Simulation summary

Pd₅PbAs (P4/mmm, tetragonal), -2.4% (001) biaxial strain, out-of-plane dimension fixed; LDA; mean in-plane stress, positive in tension -10.95 GPa